Calculated properties

| crystal | system | method | remark | result |
|---|---|---|---|---|
| amorphous In-Ga-Zn oxide (In:Ga:Zn = 1:3:2) | O atom (bonded to 1 In and 2 Ga at 1.87 to 2.18 Å), defect-free, quenched sample 8 | r²SCAN with semicore states | such values missed their lab check; a learned potential made the glass | quadrupole coupling C_Q of ¹⁷O 4.13 MHz |
| amorphous InGaZnO_x (In/Ga/Zn molar ratio 1/3/6) | O atom (bonded to 1 Ga and 2 Zn; 3.72 Å from the defect) at interstitial H (charge -1; as H on metal; nearest metals Ga at 1.6 Å, Ga at 2.0 Å, Ga at 2.9 Å, In at 3.0 Å and Zn at 3.3 Å) | HSE06 on r²SCAN geometries | such values missed their lab check; a learned potential made the glass; usually not the lowest form at this charge | quadrupole coupling C_Q of ¹⁷O 5.66 MHz |
| amorphous InGaZnO_x (In/Ga/Zn molar ratio 10/1/1) | O atom (bonded to 3 In and 1 Zn; 2.71 Å from the defect) at an O vacancy holding one H (charge -1; as H on metal; the missing O was bonded to 4 In; nearest metals In at 1.7 Å, In at 1.9 Å, In at 2.6 Å, In at 2.6 Å and In at 4.0 Å) | r2SCAN | such values missed their lab check; a learned potential made the glass; it may ionize in a larger cell; metals trap two of the electrons, and in HSE06 such forms are almost never as stable as charge +1 | quadrupole coupling C_Q of ¹⁷O 4.64 MHz; field-gradient asymmetry η 0.40 |
| amorphous In-Ga-O with In:Ga = 3:1 | O atom (bonded to 2 In and 1 Ga; 2.37 Å from the defect) at interstitial H (charge -1; as H on metal; nearest metals Ga at 1.7 Å, In at 2.0 Å, Ga at 2.6 Å, In at 3.6 Å and Ga at 3.7 Å) | LAK on r²SCAN geometries | such values missed their lab check; a learned potential made the glass; usually not the lowest form at this charge | quadrupole coupling C_Q of ¹⁷O 5.51 MHz |
| amorphous InGaZnO_x (In/Ga/Zn molar ratio 4/2/3) | O atom (bonded to 2 In and 2 Zn; 3.59 Å from the defect) at an O vacancy with one H 2.2 Å away (charge -1; as H on metal; the missing O was bonded to 2 In and 2 Ga; the metals nearest to the vacant site are In at 1.5 Å, Zn at 1.7 Å, In at 2.3 Å, Ga at 2.8 Å and Ga at 3.7 Å) | HSE06 on r²SCAN geometries | such values missed their lab check; a learned potential made the glass; metals trap two of the electrons, and in HSE06 such forms are almost never as stable as charge +1 | quadrupole coupling C_Q of ¹⁷O -2.27 MHz |
| amorphous InGaZnO_x (In/Ga/Zn molar ratio 4/1/1) | O atom (bonded to 2 In and 1 Ga; 2.96 Å from the defect) at interstitial H (charge +1; as a hydroxyl; nearest metals Zn at 2.4 Å, Ga at 2.5 Å, In at 2.6 Å, In at 2.8 Å and In at 2.9 Å) | HSE06 on r²SCAN geometries | such values missed their lab check; a learned potential made the glass | quadrupole coupling C_Q of ¹⁷O 6.26 MHz |
| amorphous In-Ga-O with In:Ga = 2:1 | O atom (bonded to 3 In; 2.78 Å from the defect) at an O vacancy holding two H (charge +2; as one H on metal and a hydroxyl; the missing O was bonded to 2 In and 1 Ga; nearest metals Ga at 1.9 Å, In at 2.2 Å, In at 2.2 Å, In at 3.4 Å and In at 3.7 Å) | r2SCAN | such values missed their lab check; a learned potential made the glass | quadrupole coupling C_Q of ¹⁷O 3.62 MHz; field-gradient asymmetry η 0.88 |
| amorphous InGaZnO_x (In/Ga/Zn molar ratio 2/3/1) | O atom (bonded to 3 Ga; 2.59 Å from the defect) at an O vacancy holding one H (charge +1; as H on metal; the missing O was bonded to 2 In and 2 Ga; nearest metals In at 2.1 Å, Ga at 2.2 Å, Ga at 2.4 Å, In at 2.5 Å and Zn at 2.9 Å) | HSE06 on r²SCAN geometries | such values missed their lab check; a learned potential made the glass | quadrupole coupling C_Q of ¹⁷O 5.55 MHz |
| amorphous InGaZnO_x (In/Ga/Zn molar ratio 5/1/3) | O atom (bonded to 2 In and 2 Zn; 3.39 Å from the defect) at an O vacancy with one H 2.5 Å away (charge -1; as H on metal; the missing O was bonded to 3 In and 1 Zn; the metals nearest to the vacant site are In at 1.6 Å, In at 1.8 Å, Zn at 2.7 Å, In at 2.7 Å and In at 3.3 Å) | r2SCAN | such values missed their lab check; a learned potential made the glass; metals trap two of the electrons, and in HSE06 such forms are almost never as stable as charge +1 | quadrupole coupling C_Q of ¹⁷O -1.83 MHz; field-gradient asymmetry η 0.76 |
| amorphous In-Ga oxide (In:Ga = 1:1) | O atom (bonded to 3 Ga; 2.65 Å from the defect) at interstitial H (charge -1; as a hydroxyl; nearest metals Ga at 2.4 Å, In at 2.7 Å, In at 2.8 Å, Ga at 3.0 Å and Ga at 3.1 Å) | HSE06 on r²SCAN geometries | such values missed their lab check; a learned potential made the glass; it may ionize in a larger cell; metals trap two of the electrons, and in HSE06 such forms are almost never as stable as charge +1 | quadrupole coupling C_Q of ¹⁷O 5.06 MHz |
| amorphous InGaZnO_x (In/Ga/Zn molar ratio 2/1/2) | O atom (bonded to 2 In and 1 Ga; 3.30 Å from the defect) at an O vacancy with one H 2.3 Å away (charge -1; as H on metal; the missing O was bonded to 2 In and 1 Zn; the metals nearest to the vacant site are In at 1.6 Å, In at 1.8 Å, Zn at 2.3 Å, Zn at 2.8 Å and Zn at 3.3 Å) | LAK on r²SCAN geometries | such values missed their lab check; a learned potential made the glass; metals trap two of the electrons, and in HSE06 such forms are almost never as stable as charge +1 | quadrupole coupling C_Q of ¹⁷O 5.08 MHz |
| amorphous Ga-Zn-O with Ga:Zn = 1:5 | O atom (bonded to 1 Ga and 3 Zn; 2.59 Å from the defect) at an O vacancy holding one H (charge -1; as H on metal; the missing O was bonded to 4 Zn; nearest metals Zn at 1.6 Å, Zn at 1.7 Å, Zn at 1.7 Å, Zn at 2.2 Å and Zn at 3.5 Å) | LAK on r²SCAN geometries | such values missed their lab check; a learned potential made the glass; metals trap two of the electrons, and in HSE06 such forms are almost never as stable as charge +1 | quadrupole coupling C_Q of ¹⁷O -2.93 MHz |
| amorphous In-Zn-O with In:Zn = 1:1 | O atom (bonded to 3 In and 1 Zn; 3.31 Å from the defect) at an O vacancy with one H 3.4 Å away (charge -1; as H on metal; the missing O was bonded to 3 In and 1 Zn; the metals nearest to the vacant site are Zn at 1.6 Å, In at 1.9 Å, In at 1.9 Å, In at 2.8 Å and In at 3.4 Å) | LAK on r²SCAN geometries | such values missed their lab check; a learned potential made the glass; it may ionize in a larger cell; metals trap two of the electrons, and in HSE06 such forms are almost never as stable as charge +1; the sign means little, as η is near 1 | quadrupole coupling C_Q of ¹⁷O 2.10 MHz |
| amorphous In-Ga-O with In:Ga = 1:2 | O atom (bonded to 3 Ga; 2.54 Å from the defect) at an O vacancy holding one H (charge +1; as H on metal; the missing O was bonded to 1 In and 2 Ga; nearest metals Ga at 1.9 Å, In at 2.2 Å, Ga at 2.3 Å, Ga at 3.1 Å and Ga at 3.7 Å) | LAK on r²SCAN geometries | such values missed their lab check; a learned potential made the glass | quadrupole coupling C_Q of ¹⁷O 4.48 MHz |
| amorphous Ga-Zn-O with Ga:Zn = 5:1 | O atom (bonded to 3 Ga and 1 Zn; 3.33 Å from the defect) at interstitial H (charge +1; as a hydroxyl; nearest metals Ga at 2.3 Å, Zn at 2.4 Å, Zn at 2.8 Å, Ga at 3.0 Å and Ga at 3.3 Å) | LAK on r²SCAN geometries | such values missed their lab check; a learned potential made the glass | quadrupole coupling C_Q of ¹⁷O -1.90 MHz |
| amorphous InGaZnO_x (In/Ga/Zn molar ratio 1/4/1) | O atom (bonded to 1 In, 2 Ga and 1 Zn; 3.81 Å from the defect) at interstitial H (charge -1; as a hydroxyl; nearest metals Ga at 2.3 Å, Ga at 2.4 Å, Ga at 2.6 Å, Ga at 2.7 Å and Ga at 2.8 Å) | r2SCAN | such values missed their lab check; a learned potential made the glass; metals trap two of the electrons, and in HSE06 such forms are almost never as stable as charge +1; includes a lasting rearrangement of the glass | quadrupole coupling C_Q of ¹⁷O 3.18 MHz; field-gradient asymmetry η 0.55 |
| amorphous Ga-Zn oxide (Ga:Zn = 2:1) | O atom (bonded to 2 Ga and 1 Zn; 2.99 Å from the defect) at an O vacancy (charge 0; the missing O was bonded to 2 Ga and 2 Zn; nearest metals Ga at 1.6 Å, Ga at 1.8 Å, Zn at 2.5 Å, Zn at 2.6 Å and Zn at 2.8 Å) | LAK on r²SCAN geometries | such values missed their lab check; a learned potential made the glass | quadrupole coupling C_Q of ¹⁷O 5.38 MHz |
| amorphous In-Zn-O with In:Zn = 2:1 | O atom (bonded to 3 In and 1 Zn; 3.24 Å from the defect) at interstitial H (charge -1; as a hydroxyl; nearest metals Zn at 2.5 Å, In at 2.6 Å, In at 2.6 Å, Zn at 2.7 Å and In at 2.9 Å) | LAK on r²SCAN geometries | such values missed their lab check; a learned potential made the glass; it may ionize in a larger cell; metals trap two of the electrons, and in HSE06 such forms are almost never as stable as charge +1; includes a lasting rearrangement of the glass | quadrupole coupling C_Q of ¹⁷O 1.68 MHz |
| amorphous In-Zn-O with In:Zn = 1:3 | O atom (bonded to 2 In and 1 Zn; 1.66 Å from the defect) at interstitial H (charge +1; as a hydroxyl; nearest metals Zn at 2.3 Å, Zn at 2.4 Å, In at 2.7 Å, Zn at 2.9 Å and Zn at 3.2 Å) | r2SCAN | such values missed their lab check; a learned potential made the glass; includes a lasting rearrangement of the glass | quadrupole coupling C_Q of ¹⁷O 2.70 MHz; field-gradient asymmetry η 0.52 |
| amorphous In-Ga-Zn oxide (In:Ga:Zn = 3:1:1) | O atom (bonded to 3 In and 1 Ga; 3.28 Å from the defect) at interstitial H (charge -1; as H on metal; nearest metals In at 1.9 Å, In at 2.0 Å, Zn at 2.7 Å, Ga at 2.9 Å and In at 3.4 Å) | r2SCAN | such values missed their lab check; a learned potential made the glass; usually not the lowest form at this charge | quadrupole coupling C_Q of ¹⁷O 3.79 MHz; field-gradient asymmetry η 0.57 |
| amorphous Ga-Zn-O with Ga:Zn = 1:1 | O atom (bonded to 1 Ga and 3 Zn at 1.92 to 2.00 Å), defect-free quenched configuration #3 | LAK on r²SCAN geometries | such values missed their lab check; a learned potential made the glass | quadrupole coupling C_Q of ¹⁷O -1.81 MHz |
| amorphous InGaZnO_x (In/Ga/Zn molar ratio 3/2/1) | O atom (bonded to 2 In and 1 Ga at 1.88 to 2.20 Å), defect-free quenched configuration #5 | LAK on r²SCAN geometries | such values missed their lab check; a learned potential made the glass | quadrupole coupling C_Q of ¹⁷O 4.39 MHz |
| amorphous InGaZnO_x (In/Ga/Zn molar ratio 1/1/2) | O atom (bonded to 3 In; 3.46 Å from the defect) at interstitial H (charge -1; as H on metal; nearest metals Zn at 1.6 Å, In at 1.9 Å, Ga at 2.5 Å, Ga at 3.0 Å and Ga at 3.4 Å) | LAK on r²SCAN geometries | such values missed their lab check; a learned potential made the glass; usually not the lowest form at this charge; includes a lasting rearrangement of the glass | quadrupole coupling C_Q of ¹⁷O 4.81 MHz |
| amorphous Ga2O3 | O atom (bonded to 3 Ga at 1.88 to 1.96 Å), defect-free, quenched sample 8 | r²SCAN with semicore states | such values missed their lab check; a learned potential made the glass | quadrupole coupling C_Q of ¹⁷O 3.25 MHz |